{"formula": "orthorhombic SrAlSbTe₄", "sg": "#62", "xc": "r2SCAN", "mean atomic volume [Å^3/atom]": 37.8}